NiSr₂BaO₄ (space group C2/c) (at 2.5 gigapascals) was studied in HSE06, where its net moment equals 0.25 μB per atom.
Within SevenNet-l3i5 (machine-learned potential), PbCdC₄N₄S₄ (space group C2) (remark: without LO-TO splitting) is found to have a top optical phonon of 2023 cm⁻¹.